Simulation summary

Q: What does SevenNet-0 (machine-learned potential) give for orthorhombic NaMnFeAs2 (space group Cmme, orthorhombic)?
A: The cell volume per atom is 18.2 Å³/atom.

Q: What does BLYP give for cubic SnSi7 (space group P-43m, cubic)?
A: The mixing energy relative to Si and Sn in the Fd-3m structure is 96.40 meV/atom.

Task: estimate the r2SCAN meta-GGA result for trigonal Sc3In2Ga3BAl3N12 (space group P3, trigonal).
Answer: calculated density 4.845 g/cc, average distance from each atom to its closest neighbor 1.896 Å, a 5.623 Å, lattice parameter c 10.43 Å, average distance between Ga and its 4 nearest neighbours 1.960 Å and average distance between In and its 4 nearest neighbours 2.169 Å

Q: What does r2SCAN meta-GGA give for the C_P defect (next to 4 Ga) in orthorhombic Ga5AlP6 (space group C222, orthorhombic) (1 out of 12)?
A: The a is 5.372 Å, the unit cell dimension b is 16.19 Å, the lattice parameter c is 5.384 Å, the ⟨dNN⟩ (dopant site, 4-fold coordination) is 2.029 Å and the atomic volume change ΔΩ/Ω0 is -3.947 %.